Formula; Symmetry; System; Functional; Remark; Adsorption energy of H less that of S by r2SCAN [eV]
Mg4Rh3Zn; No. 139; -; r²SCAN; +1.26 eV on another face; 1.77
Pd4Ag3; No. 71; -; r²SCAN; +1.08 eV on another face; 0.65
C15 LaNi2; -; -; r²SCAN; +2.59 eV on another face; 2.86
Li3YCu8; No. 156; -; r²SCAN; +1.77 eV on another face; 2.32
ErCu4Ag; No. 216; -; r²SCAN; +2.04 eV on another face; 2.35
Li2LaCu9; R-3m; slab: large; r²SCAN; +2.32 eV and +1.85 eV on other faces; 1.90